| Compound | System | Functional | IP [eV] |
|---|---|---|---|
| 2H-tungsten ditelluride | 2D sheet, 4-layer slab | LDA | 4.93 |